## ordered WSe₁.₅Te₀.₅, two-dimensional crystal, +0.75% in-plane uniaxial strain perpendicular to the shortest lattice vector
DFT-r2SCAN results
remark: doubtful
IP: 5.40 eV

## BiInBr6, sheet
DFT (LDA) results
IP: 6.95 eV